Computed values

rhombohedral SmYFe₆ in #160 by r2SCAN (remark: 4f moments left out) => magnetic moment per atom 1.67 μB/atom
tetragonal PdBe₁₆Sn₁₅As₃₂ in #81 by r2SCAN => magnetic moment per atom 0.00 μB/atom
monoclinic Li₂TlBr₅ in #8 by r2SCAN+rVV10 => mean atomic volume 34.1 Å^3/atom
cubic TaRu₃ in #221 by PBEsol => crystal density 14.04 g cm⁻³, energy above the lowest-energy combination of other phases 39 meV atom⁻¹, total density of states (TDOS) at E_F 1.06 per eV per atom
Cd3ZnSe4 in P-43m by r2SCAN+rVV10 => crystal density 5.56 g cm⁻³, energy above the lowest-energy combination of other phases 8 meV atom⁻¹, cohesive energy of the solid 2.79 eV atom⁻¹
Sc8As4S3 in C2/m by PBEsol => crystal density 4.30 g cm⁻³, energy above the lowest-energy combination of other phases 50 meV atom⁻¹, total density of states (TDOS) at E_F 0.44 per eV per atom
monoclinic Rb₂Sn₂Te₃ in #15 by HSE06 => computed bandgap 1.01 eV
orthorhombic Fe₂CoPt₅ (041) surface in #55 by r2SCAN (remark: on (041), C nearest to Pt, O to Fe) => ΔE‡_diss from CO₂(g) (r²SCAN) 0.107 eV